DFT results

## α-quartz SiO2(0001) with 9.7 geminal silanols per nm², band of the O-H stretch of hydrogen-bonded OH bonded to Si (3 modes per cell) at the reacting site after the step O-H* + HfCl4 → O-HfCl3* + HCl, cell area 1.4 nm²
r2SCAN+rVV10 results
remark: such values missed their lab check in r2SCAN+rVV10; the product may have lower forms
harmonic wavenumber of the band's lowest mode: 3345 cm-1
harmonic wavenumber of the band's highest mode: 3365 cm-1

## otherwise hydrogen-terminated Si(110) surface, band of the antisymmetric Ge-H stretch of GeH3 bonded to Ge (2 modes per cell) at the reacting site after the step Ge2H6(g) → Ge2H5* + H* (at two bonded surface atoms (bare Si and bare Si)), cell area 1.3 nm²
r2SCAN+rVV10 results
remark: the product may have lower forms
harmonic wavenumber of the band's lowest mode: 2147 cm-1
harmonic wavenumber of the band's highest mode: 2153 cm-1

## β-Si3N4(0001) with 6.0 NH2/nm² and 6.0 NH/nm², band of the Si-N stretch of NH2 bonded to Si (3 modes per cell) at the reacting site before the step N-H* + Si(nPr)(OMe)3 → N-Si(nPr)(OMe)2* + MeOH, cell area 1.5 nm²
r2SCAN+rVV10 results
remark: such values missed their lab check in r2SCAN+rVV10
harmonic wavenumber of the band's lowest mode: 833 cm-1
harmonic wavenumber of the band's highest mode: 846 cm-1
harmonic wavenumber (as seen by a field normal to the surface): 846 cm-1
harmonic wavenumber (as seen by a field parallel to the surface): 833 cm-1